Calculated properties

amorphous In-Ga oxide (In:Ga = 1:2), O atom (of a hydroxyl; neighbours Ga at 1.88 Å (which has 4 O), Ga at 1.91 Å (5 O); H at 0.984 Å; 0.98 Å from the defect) at interstitial H (charge +1; as a hydroxyl; nearest metals Ga at 2.6 Å, Ga at 2.6 Å, Ga at 2.7 Å, Ga at 3.1 Å and In at 3.3 Å), 1 eV broadening, energy scale calibrated to ZnO's measured peak
functional: LAK with a full core hole on r2SCAN geometries
remark: such values missed their lab check; a learned potential made the glass; includes a lasting rearrangement of the glass
O K-edge onset energy (σ = 0.25 Mb): 534.44 eV
centre of gravity of the oxygen K-edge X-ray absorption spectrum over 528–548 eV: 539.69 eV
E_peak of the O K-edge absorption (single peak): 537.1 eV

4H-carborundum, S_C-O_C associate, 4H polytype, charge +1, spin 1/2, on the hexagonal site of C and the hexagonal site of C, about C1 symmetry, nucleus: Si with 1 O at 1.81 Å and 3 C at 1.84 to 1.87 Å, with the most spin
functional: DD-PBE0 on HSE06 geometries
remark: probably depends on the cell's size; sensitive to the k-mesh; rough, as it's sensitive to the k-mesh; the isotropic part lacks core polarization
A_iso(²⁹Si): -14.4 MHz
²⁹Si dipolar hyperfine coupling T (A∥ = a_iso + 2T): -11.0 MHz

a-InGaZnO (In:Ga:Zn = 3:1:1), In atom (bonded to 4 O; to 5 O without the defect; 2.57 Å from the defect) at an O vacancy holding one H (charge +1; as H on metal; the missing O was bonded to 4 In; nearest metals In at 2.1 Å, In at 2.2 Å, In at 2.6 Å, In at 2.6 Å and In at 3.7 Å)
functional: HSE06 on r2SCAN geometries
remark: such values missed their lab check, which had only other elements; a learned potential made the glass
¹¹⁵In quadrupolar coupling constant C_Q: 292 MHz

clean β-Ga2O3(010) surface, surface Ga atom (bonded to H and 3 O; level with the adsorbate-free surface's top heavy atom) beside reacted SiH(NMe2)3 (split into C4H12N2Si (on Ga and O), H (on Ga) and C2H6N (on Ga)), surface coverage 0.73 nm⁻²
functional: PBEsol ΔSCF on r2SCAN+rVV10 geometries
remark: its lab check passed, but had no case like this; the surface is metastable, as it has a lower form; its calibration, in a metal, may not carry over; other products may be lower
Ga 2p3/2 BE (vs. E_vac of the adsorbate-free surface, one-point calibration to experiment): 1122.05 eV

amorphous Ga-Zn oxide (Ga:Zn = 5:1), Ga atom (neighbours O at 1.85, 1.86 and 1.89 Å; H at 2.10 Å; nearest metal Ga at 2.70 Å; 1.72 Å from the defect) with the most spin in its sphere at an O vacancy holding one H (charge 0; as H on metal; the missing O was bonded to 3 Ga; nearest metals Ga at 1.6 Å, Ga at 1.7 Å, Ga at 2.3 Å, Ga at 3.3 Å and Ga at 3.4 Å)
functional: r²SCAN
remark: a learned potential made the glass; this form is never the stable one in HSE06
s contribution to the local spin moment in the PAW sphere: 0.128 electrons
l = 1 projected spin population in the atom's PAW augmentation sphere: 0.100 electrons
net spin of d character in the atom's projector augmented-wave sphere: 0.003 electrons

free-standing (101) slab of tetragonal (P42/nmc) ZrO2 with 6 cation layers, Miller indices referred to a 3.6 × 3.6 × 5.2 Å cell, clean surfaces, 2 La substituting for Zr and 1 O vacancy per 45 Å² cell, dopants in the central layers
functional: r2SCAN+rVV10
remark: not checked against measurements; the doped film is only metastable
layer-resolved mean bond-vector change on doping, cation layer 1 from either surface, face-averaged: 0.21 Å
layer-resolved mean bond-vector change on doping, cation layer 2 from either surface, face-averaged: 0.29 Å
layer-resolved mean bond-vector change on doping, cation layer 3 from either surface, face-averaged: 0.26 Å

α-cristobalite SiO2(101) with 4.9 single silanols per nm², band of the Si-O stretch of OH bonded to Si (mixed with the bend of OH bonded to Si; motion of the slab's own bonds; one mode per cell) at the reacting site before the step O-MoCl3(OH)* + H2O → O-MoCl2(OH)2* + HCl (earlier: MoCl5 binds at O-H and loses Cl as HCl, then H2O replaces the grafted group's Cl with OH, releasing HCl), 1.6 nm² cell
functional: r2SCAN+rVV10
remark: not checked against measurements
infrared band strength per cell for out-of-plane polarisation: 30 km/mol

zinc-blende InP (F-43m), Be on In's site next to Mg on In's site, charge 0, Cs symmetry, local vibrational mode: the 9th highest of 11 found about its light atoms, mostly of atoms other than the defect's Be and Mg, in a phonon gap
functional: r²SCAN
remark: its lab check passed, but had no case like this; the defect has a further local mode, which wasn't calculated; further local modes may be missing
harmonic wavenumber ν̃: 213 cm-1

[Sn(C2HO4)(H2O)3]⁺ cation in water, roughly square pyramidal, singlet, ligand bound by 2 carboxyl O, protonated at carboxyl O; ligand, in any protonation state: oxalate
functional: B3LYP-D4/C-PCM with 12 explicit outer waters
avg. d(Sn–O_carboxyl): 2.356 Å
average tin–water bond length: 2.464 Å
no. of H-bonds donated to outer H₂O: 7
number of hydrogen bonds accepted from outer-sphere water molecules: 5

the reaction SiFCH3* → CH3* + SiF* on Si/Ti-terminated Ti5Si3(0001)
functional: optB88-vdW//rev-vdW-DF2
remark: not checked against measurements; the program warned about an electronic state
reaction energy with each species adsorbed separately: -0.17 eV

GaAs (gallium monoarsenide), V_As-Ga_As associate, charge 0, spin 1/2, about C1 symmetry, nucleus: Ga with 3 As at 2.47 to 2.50 Å and 1 Ga at 2.58 Å, 2.58 Å from the atom with the most spin
functional: HSE06
net spin within the atom's Voronoi cell: 0.137 electrons
atomic s spin population ρ_s (PAW sphere): 0.034 electrons
local p-channel spin population (PAW-sphere projection): 0.084 electrons
d contribution to the site's PAW-sphere spin magnetisation: 0.006 electrons

gas-phase dissociative ionization e⁻ + SbH2(NEt2) → SbH2⁺ + NEt2 + 2 e⁻
functional: r2SCAN-D4//ωB97X-D3(BJ)
remark: not checked against measurements
thermochemical onset at 0 K: 10.61 eV

an extra V atom in amorphous W50Si20N30, relaxed from the largest voids, mean over sites
functional: r²SCAN
remark: this method missed its lab check; a learned potential made the glass; the glass settled further at some sites; single hops understate the barrier to diffusion
lowest barrier for a single hop: 1.57 eV
insertion energy at the transition state of the easiest hop, with respect to bulk V: 0.67 eV

reaction HOCl + GeH(SiH3)3 → HCl + GeH(SiH3)2(OSiH3) in aqueous solution, in pure water, 1 M undissociated molecules, continuum solvation only
functional: r2SCAN-D4/SMD//B3LYP-D4
remark: checked against only a few measurements
Gibbs free energy change for the reaction at 25 °C: -318.6 kJ/mol

Ta (elemental tantalum) (P4_2/mnm, tetragonal), Rh in solid solution
functional: optB86b-vdW on r2SCAN geometries
remark: the same calculation in r2SCAN missed its lab check
activation energy for interstitial diffusion at equilibrium, referenced to the most stable site: 4.32 eV

aqueous conversion of [Co(C2H8N2)(OH)(H2O)3]²⁺ (octahedral, singlet, ligand bound by 2 amine N) to [Co(C2H8N2)(OH)(H2O)3]²⁺ (octahedral, quintet, ligand bound by 2 amine N), ligand, in any protonation state: ethylenediamine
functional: ωB97M-V/SMD//B3LYP-D4 with no outer waters
remark: not checked against measurements
ΔG° at 25 °C: 60.8 kJ/mol

polar orthorhombic (Pca21) Hf0.5Zr0.5O2 with Sr on 3.12% of the cation sites and compensating vacancies on 1.56% of the O sites, clamped to the polar phase's (111) plane at -1% biaxial strain, in its own lowest orientation, one quasi-random Zr16Hf15SrO63 cell
functional: r2SCAN+rVV10
cell volume normalised by the number of cation sites: 33.38 Å³
half the trace of the in-plane stress tensor (tensile positive): -3.9 GPa

Si-O hydrolysis of SiF3-OTi(OH)3(aq) by H2O (Ti silicate cluster), pure water, 3 explicit water molecules added, via the associative pathway
functional: ωB97M-V/SMD//B3LYP-D4
remark: this method missed its lab check; the vibrations don't confirm a saddle; includes the metal's uptake of water; the metal may hold too few waters; forms with a further bridge, which can be much lower, were left out
electronic energy of the silicon–oxygen bond cleavage transition state (TS3) referenced to the infinitely separated reactants: -23.4 kJ/mol

the aqueous cleavage of the Si-Si bond of Si(SiH3)3-SiH3 (a cluster model of silicon) by HF with H3O⁺, 3 further explicit waters, etchant at 1 mol/L, its parts already together, direct path with no adduct
functional: PBE0-D3(BJ)/SMD//B3LYP-D4
remark: this method missed its lab check
Gibbs free energy of the reactant complex relative to the separated reactants at 25 °C: 30.9 kJ/mol
free-energy barrier from the separated reactants for Si–F bond formation and Si–Si bond cleavage with 3 hydrogen transfers at 25 °C: 178.2 kJ/mol
free energy of the product complex with respect to the isolated reactants at 25 °C: -3.3 kJ/mol

antipolar orthorhombic Pbca ZrO2 with a titanium cation fraction of 12.5%, +2% biaxial strain relative to the polar phase's (111) plane, lowest-energy orientation for this phase, one Zr28Ti4O64 SQS cell
functional: PBEsol
remark: not checked against measurements
shortest lattice parameter of the pseudocubic cell: 5.028 Å
intermediate pseudocubic lattice parameter: 5.077 Å
longest edge of the pseudocubic cell: 5.265 Å

exchange reaction TaH2(CH3)Cl2(g) + BH3(g) → TaH3Cl2(g) + BH2CH3(g)
functional: ωB97M-V//ωB97X-D3(BJ)
remark: not checked against measurements
Δ_rH(298 K): -20.2 kJ/mol
molar Gibbs energy change on reaction at 100 °C and a pressure of 1 bar: -28.9 kJ/mol
molar Gibbs energy change on reaction at 200 °C and a pressure of 1 bar: -31.7 kJ/mol
molar Gibbs energy change on reaction at 300 °C and a pressure of 1 bar: -34.5 kJ/mol
molar Gibbs energy change on reaction at 400 °C and a pressure of 1 bar: -37.4 kJ/mol

H-covered AlN(0001), neutral Y atom on Al's site, H on three top atoms in four, 1.00 nm² cell
functional: r2SCAN+rVV10
remark: this method missed its lab check; includes a rearrangement of the surface
segregation energy from the fifth atomic layer to the top atomic layer (a covered site) (negative if favourable): -2.82 eV
segregation energy from the fifth atomic layer to the top atomic layer (a threefold site) (negative if favourable): -2.80 eV
segregation energy, L5 → L3, negative if favored: 0.09 eV

Ru(acac)2(CO)2* → Ru(acac)(CO)2* + acac* step on Ru(10-15) with 5.9 CO per 100 Å² preadsorbed, 1.69 nm² cell, acac: acetylacetonate
functional: RPBE//rev-vdW-DF2
remark: DFT didn't follow the whole path; the reactant is unbound in this method, so this means little
E_TS − E_IS, with the adsorbed reactant as initial state: 0.49 eV

perovskite BaTiO3 with 1 In for Ti and 1 interstitial H in 8 formula units, lowest arrangement found, stress-free, space group P1, pseudocubic axes a ≤ b ≤ c
functional: PBEsol
remark: not checked against measurements; includes local shifts around the defects
average polar shift of Ti in the a direction: 0.009 Å
polar displacement parallel to b averaged over titanium sites: 0.037 Å
mean polar displacement Δ_Ti along c: 0.152 Å

β-Si3N4(0001) with 6.0 NH2 and 6.0 NH per nm², reaction B-N-H* + BCl3 → B-N-BCl2* + HCl (next cycle's ligand exchange; following N-H* + BCl3 → N-BCl2* + HCl and then N-BCl2* + NH3 → N-BCl(NH2)* + HCl and then N-BCl(NH2)* + NH3 → N-B(NH2)2* + HCl; the grafted B is bonded to one NH of the surface), 1.50 nm² cell
functional: r2SCAN+rVV10
d(B–N) of the new bond in the product: 1.38 Å

(Mg, Nb):ZrO2, antipolar orthorhombic Pbca, Mg/(all cations) = 3.12%, Nb/(all cations) = 6.25%, fully relaxed Zr29Nb2MgO64 supercell, one special quasi-random structure
functional: r²SCAN
remark: not checked against measurements
shortest lattice parameter of the pseudocubic cell: 5.029 Å
intermediate pseudocubic lattice parameter: 5.087 Å
longest edge of the pseudocubic cell: 5.255 Å

Ta2C (ditantalum carbide) (P-3m1, trigonal), point defect Os_Ta
functional: optB86b-vdW on r2SCAN geometries
remark: not checked against measurements
dissolution energy of Os with elemental bulk Os and Ta as reference states: 1.74 eV

the reaction Ti(CH3)Cl3* → Ti(CH2)Cl3* + H* on Si-terminated C54-TiSi2(111) precovered with 8.8 Si per nm², 1.36 nm² cell
functional: harmonic transition-state theory on r2SCAN+rVV10//rev-vdW-DF2
remark: the same calculation in rev-vdW-DF2 missed its lab check on clean surfaces' barriers; only an estimate, as no saddle converged; may be too fast, as any rise to the separated fragments isn't counted
200 °C forward rate constant, log10(k/s⁻¹): 2.0
300 °C forward rate constant, log10(k/s⁻¹): 3.7
400 °C forward rate constant, log10(k/s⁻¹): 4.9
log10 of the reaction probability per gas-surface collision at 300 °C: -9.1

a-Al2O3 with a surface fluorine concentration of 7.2 at./nm², etch step HCl(g) → Cl (on 1 Al) + H (on 1 O), with the surface's O-Al and O-Al parted (HCl splitting its H-Cl bond, starting over Al and O), 1.11 nm² supercell
functional: HSE06-D3(BJ)//r2SCAN+rVV10
remark: not checked against measurements; one patch of a glass that a learned potential made; the surface is metastable, as it has a lower form
adsorption energy ΔE_ads of the unreacted species (more negative = more strongly bound): -0.67 eV

diffusion of the pair of substitutional Mo and a vacancy on Al sites in bulk θ-CuAl2
functional: PBEsol
remark: not checked against measurements
migration barrier E_m: 1.31 eV

the gas-phase protolysis Ga(CH3)3 + PH3 → Ga(CH3)2(PH2) + CH4
functional: r2SCAN-D4//ωB97X-D3(BJ)
remark: the same calculation in ωB97M-V missed its lab check on activation energies
enthalpic barrier at 298 K from infinitely separated reactants along the singlet reaction path: 79.4 kJ/mol

reaction HF* → F* + H* on Al/Cu-terminated η2-CuAl(001) (axes b < c < a)
functional: r2SCAN+rVV10//rev-vdW-DF2
remark: the same calculation in rev-vdW-DF2 missed its lab check
E_TS − E_IS, with the adsorbed reactant as initial state: 0.07 eV
energy of the activated complex relative to the reactant in the gas phase: -0.44 eV